[PBEsol] rhombohedral Ca3Zn5Ru2O12 [R32] (remark: doubtful: the cell and its end members may not have kept one structure): mixing energy relative to Ca4RuO6 and Zn4RuO6 in the R-3c structure = 9.091 meV atom⁻¹